First-principles data

tetragonal Ca2RuN2 (calcium ruthenium nitride) (I4/mmm, no. 139) / DFT-PBEsol / electrical resistivity at 300 K: 33.1 uOhm cm
tetragonal intermetallic TaIr2Ni (P4/mmm, no. 123) / DFT (LDA) / formation enthalpy: -0.55 eV per atom
tetragonal intermetallic PtPdAgAl (P4mm, no. 99) / DFT-PBEsol / electrical resistivity at 300 K: 3.9 uOhm cm
RbSiH3 (P21/m) / DFT (LDA) / hole effective mass (harmonic mean over directions): 1.930 m_0 / VRH shear modulus G: 8.93 GPa / Hill-averaged Young's modulus: 22.79 GPa / Poisson's ratio (Voigt–Reuss–Hill average): 0.276 / polycrystalline longitudinal elastic wave velocity v_l: 3.437 km s⁻¹
chalcopyrite CuBS2, biaxially strained by +2% in the (110) plane / PET-OMat-S (machine-learned potential) / strain energy: 8.092 meV/atom / avg. in-plane stress (+ = tension): 4.499 GPa
cubic KAg3ZrSe4 (potassium silver zirconium selenide) (P-43m, no. 215), +1.6% uniaxial deformation along [110], cell otherwise fixed / HISS (remark: without LO-TO splitting) / highest-frequency Γ mode without LO–TO splitting: 287 cm⁻¹
cubic MgZn3Te4 (magnesium zinc telluride) (P-43m, no. 215), biaxially strained by +1.5% in the (110) plane / DFT-r2SCAN / mean atomic volume: 30.4 Å3/atom
rhombohedral Cd4SSe2Te (R3m, no. 160) / PET-OMat-S (machine-learned potential) / frequency of the lowest Γ-point optical mode (negative values denote imaginary frequencies): 26.08 cm⁻¹